Computed values

1. gaseous MoCl(CO)2, name: dicarbonylchloromolybdenum: ωB97M-V//ωB97X-D3(BJ) (remark: not checked against measurements) anion vertical detachment energy 2.74 eV
2. gaseous FeBr(CO)2, name: bromodicarbonyliron: ωB97M-V//ωB97X-D3(BJ) (remark: not checked against measurements; spin-contaminated) anion vertical detachment energy 2.43 eV
3. gaseous Ru(allyl)2, name: bis(allyl)ruthenium: CCSD(T)//ωB97X-D3(BJ) (remark: not checked against measurements) anion vertical detachment energy 1.41 eV
4. gaseous Si2H5(NiPr2), name: (diisopropylamino)disilane: PBE0-D3(BJ)//ωB97X-D3(BJ) (remark: not checked against measurements; the ion is at best metastable) anion vertical detachment energy 0.49 eV
5. gaseous SnMe3(OSiH3), name: trimethyl(siloxo)tin: B2GP-PLYP-D3(BJ)//ωB97X-D3(BJ) (remark: not checked against measurements; the ion is at best metastable) anion vertical detachment energy 1.65 eV
6. gaseous MoCpCl(CO)2, name: dicarbonylchloro(cyclopentadienyl)molybdenum: B2GP-PLYP-D3(BJ)//ωB97X-D3(BJ) (remark: not checked against measurements) anion vertical detachment energy 2.55 eV
7. gaseous TaFCl2, name: dichlorofluorotantalum: PBE0-D3(BJ)//ωB97X-D3(BJ) (remark: not checked against measurements) anion vertical detachment energy 1.32 eV
8. gaseous RhF, name: rhodium monofluoride: B2GP-PLYP-D3(BJ)//ωB97X-D3(BJ) (remark: not checked against measurements; a ground state's spin is unsure; not a one-electron transition, so may not be a spectrum's first strong band) anion vertical detachment energy 1.36 eV
9. gaseous 2-C5F8, name: octafluoro-2-pentyne: B2GP-PLYP-D3(BJ)//ωB97X-D3(BJ) (remark: not checked against measurements) anion vertical detachment energy 2.40 eV
10. gaseous GeMe3(NCO), name: (isocyanato)trimethylgermane: B2GP-PLYP-D3(BJ)//ωB97X-D3(BJ) (remark: not checked against measurements; the ion is at best metastable) anion vertical detachment energy 0.91 eV
11. gaseous RuF2Cl2, name: dichlorodifluororuthenium: PBE0-D3(BJ)//ωB97X-D3(BJ) (remark: not checked against measurements) anion vertical detachment energy 4.55 eV
12. gaseous InMeF(dmp), name: (3-dimethylaminopropyl)fluoro(methyl)indium: ωB97M-V//ωB97X-D3(BJ) (remark: not checked against measurements; the ion is at best metastable) vertical photodetachment energy of the anion in its rearranged form 1.01 eV
13. gaseous ZrCl(OEt), name: chloro(ethoxo)zirconium: CCSD(T)//ωB97X-D3(BJ) (remark: not checked against measurements) anion vertical detachment energy 1.20 eV
14. gaseous CF3CHO, name: trifluoroacetaldehyde: B2GP-PLYP-D3(BJ)//ωB97X-D3(BJ) (remark: not checked against measurements) anion vertical detachment energy 1.05 eV
15. gaseous Nb(OH)3, name: trihydroxoniobium: r²SCAN-D4//ωB97X-D3(BJ) (remark: not checked against measurements) anion vertical detachment energy 0.59 eV
16. gaseous TiClI, name: chloroiodotitanium: CCSD(T)//ωB97X-D3(BJ) (remark: not checked against measurements; a ground state's spin is unsure; probably a little low, as the bonds to iodine come out too short) anion vertical detachment energy 1.52 eV
17. gaseous Fe(CO)3(PH3), name: tricarbonyl(phosphine)iron: B2GP-PLYP-D3(BJ)//ωB97X-D3(BJ) (remark: not checked against measurements; the double hybrid and the other functionals disagree; spin-contaminated) anion vertical detachment energy 3.54 eV
18. gaseous RuOF4, name: tetrafluorooxoruthenium: ωB97M-V//ωB97X-D3(BJ) (remark: not checked against measurements; unsure, as CCSD(T) disagrees; a ground state's spin is unsure) anion vertical detachment energy 5.11 eV
19. gaseous HN3, name: hydrazoic acid: PBE0-D3(BJ)//ωB97X-D3(BJ) (remark: not checked against measurements; the ion is at best metastable) anion vertical detachment energy 1.36 eV
20. gaseous IrCp(CNMe), name: (cyclopentadienyl)(methyl isocyanide)iridium: PBE0-D3(BJ)//ωB97X-D3(BJ) (remark: not checked against measurements) anion vertical detachment energy 1.63 eV
21. gaseous Ni(CO)3(NCMe), name: (acetonitrile)tricarbonylnickel: r²SCAN-D4//ωB97X-D3(BJ) (remark: not checked against measurements) VDE (anion optimizes to a loose complex of fragments) 1.93 eV
22. gaseous Fe(C4H6)(CO)2, name: (butadiene)dicarbonyliron: r²SCAN-D4//ωB97X-D3(BJ) (remark: not checked against measurements) anion vertical detachment energy 2.16 eV
23. gaseous Fe(acac)2, name: bis(acetylacetonato)iron: PBE0-D3(BJ)//ωB97X-D3(BJ) (remark: not checked against measurements; not a one-electron transition, so may not be a spectrum's first strong band) anion vertical detachment energy 0.60 eV
24. gaseous FeH, name: iron monohydride: B2GP-PLYP-D3(BJ)//ωB97X-D3(BJ) (remark: not checked against measurements; spin-contaminated; an electronic state is unsure) anion vertical detachment energy 0.89 eV
25. gaseous WF2Cl2, name: dichlorodifluorotungsten: ωB97M-V//ωB97X-D3(BJ) (remark: not checked against measurements; spin-contaminated) anion vertical detachment energy 2.96 eV
26. gaseous FeH2(CO), name: carbonyldihydridoiron: r²SCAN-D4//ωB97X-D3(BJ) (remark: not checked against measurements) anion vertical detachment energy 2.17 eV
27. gaseous FeF2(CO)4, name: tetracarbonyldifluoroiron: B2GP-PLYP-D3(BJ)//ωB97X-D3(BJ) (remark: not checked against measurements; spin-contaminated) vertical photodetachment energy of the anion in its rearranged form 3.75 eV
28. gaseous Co(CO)(NO), name: carbonyl(nitrosyl)cobalt: PBE0-D3(BJ)//ωB97X-D3(BJ) (remark: not checked against measurements; not a one-electron transition, so may not be a spectrum's first strong band) anion vertical detachment energy 2.01 eV
29. gaseous SeEtCl, name: chloro(ethyl)selenium: B2GP-PLYP-D3(BJ)//ωB97X-D3(BJ) (remark: not checked against measurements; spin-contaminated) anion vertical detachment energy 2.91 eV
30. gaseous Si(CH2tBu)F3, name: trifluoro(neopentyl)silane: ωB97M-V//ωB97X-D3(BJ) (remark: not checked against measurements; the ion is at best metastable) anion vertical detachment energy 1.59 eV
31. gaseous c-Si6H12, name: cyclohexasilane: ωB97M-V//ωB97X-D3(BJ) (remark: not checked against measurements) anion vertical detachment energy 1.15 eV
32. gaseous RhI3, name: rhodium triiodide: PBE0-D3(BJ)//ωB97X-D3(BJ) (remark: not checked against measurements; a ground state's spin is unsure; not a one-electron transition, so may not be a spectrum's first strong band; probably a little low, as the bonds to iodine come out too short) anion vertical detachment energy 4.10 eV